With r2SCAN molecular dynamics, we obtain for the recoil ejection of N from the surface of GaN(0001), with H on three in four of the top Ga atoms (T = 0 K, cell area A = 1.05 nm², E_recoil = 11.93 eV, outward and ⊥ surface, N bound to 4 substrate Ga atoms, height −2.31 Å relative to the topmost atom, single trajectory) a kinetic energy of the N along the normal (at 50.73 fs) of 0.85 eV, a kinetic energy of the N along the normal (at 67.12 fs) of 0.54 eV and a kinetic energy of the N along the normal (at 87.45 fs) of 0.36 eV. With r2SCAN molecular dynamics, we obtain for the recoil ejection of N from the surface of uncovered VN(100) substrate (T = 0 K, cell area A = 0.67 nm², E_recoil = 8.088 eV, outward and ⊥ surface, N bound to 5 substrate V atoms, height −0.09 Å relative to the topmost atom, single trajectory) a kinetic energy of the N along the normal (at 5.2 fs) of 7.20 eV, a kinetic energy of the N along the normal (at 10.95 fs) of 5.23 eV, a kinetic energy of the N along the normal (at 16.74 fs) of 3.25 eV, a kinetic energy of the N along the normal (at 26.14 fs) of 1.57 eV, a kinetic energy of the N along the normal (at 39.63 fs) of 0.82 eV and a kinetic energy of the N along the normal (at 56.33 fs) of 0.54 eV.